First-principles data

Compound	Space group	System	Method	Specific surface energy [J/m^2]
CrB-type LaGa	Cmcm	(010) surface	r2SCAN+rVV10	0.7
Sr2CaP2	Pnma	(100) surface	r2SCAN meta-GGA	0.6
IrB	P-6m2	(30-31) surface	r2SCAN meta-GGA	2.1
VCuAl$_{2}$	No. 123	(221) surface plane	r2SCAN meta-GGA	2.0
Dy2InGe2	P4/mbm	(100) surface	r2SCAN meta-GGA	0.8
Zr$_{2}$Ge	No. 140	(321) surface plane	DFT-LDA	2.3
InSbSe	No. 6	(001) surface plane	r2SCAN meta-GGA	0.0
CaCd$_{2}$As$_{2}$	No. 164	(0001) surface plane	r2SCAN meta-GGA	0.5
Nb$_{3}$GaSi	No. 65	(131) surface plane	r2SCAN meta-GGA	2.3
perovskite-type YRh$_{3}$B	-	(310) surface plane	r2SCAN meta-GGA	2.4
wurtzite AlN	No. 186	(11-20) surface plane	r2SCAN meta-GGA	2.5
YNiCu	No. 51	(012) surface plane, spin polarization neglected	r2SCAN meta-GGA	1.3
CeMg$_{2}$Rh	No. 63	(130) surface plane	r2SCAN meta-GGA	1.2
calcium ferrite-type CaAl$_{2}$O$_{4}$	-	(100) surface plane	r2SCAN+rVV10	1.7
LaPt2Si2	P4/nmm	(103) surface	r2SCAN+rVV10	1.6
ordered Ba$_{0.4375}$Sr$_{0.5}$Ca$_{0.0625}$O	No. 166	(10-14) surface plane	r2SCAN meta-GGA	0.5